Calculated properties

GeSbSe (C2/m) by r2SCAN+rVV10 -> volume 28.3 Å³/atom